Calculated properties

Within LDA, the (10-10) NiZn2Al6 surface [P-62m] (thickness t = 17.9 Å) is found to have a work function of 4.61 eV.
Si5CGe4 [I-4] was studied in r²SCAN, where its volume equals 18.5 Å³/atom.
A 2D slab of MgMn2O8 [P-3m1] (1-layer) was studied in rVV10, where its electron affinity equals 6.69 eV.
A neutral barium vacancy (V_Ba) (site 2 of 2) in BaPdTe [P-6m2] (calculated in a cell of 36 atoms) was studied in r²SCAN, where its mean outward shift of the defect site's first shell of neighbours equals 0.004 Å and its largest shift of a host atom equals 0.051 Å.
Within SCAN+rVV10, sulfur at the nitrogen position (S_N) (site 4 of 7) in Sc4Al3N7 [Cm] (1 of 21 replaced) (remark: doubtful: it includes the strain energy of another functional's geometry) is found to have a substitution energy of 2.51 eV.
Within HISS+SOC, the (0001) hexagonal potassium bismuthide surface [P6_3/mmc] (thickness t = 21.7 Å) is found to have a calculated band gap of 0.25 eV.
Experimentally, MgTiO3 (R-3) has a band gap of 3.7 eV (geikielite). Within Hartree-Fock, geikielite (magnesium titanate) [R-3] is found to have a calculated band gap of 14.48 eV.
Within EAM (force field), the (1 1 0) MoCo3Al2 surface [P4/mmm] (thickness t = 9.7 Å) is found to have a surface energy of 1.66 J/m2.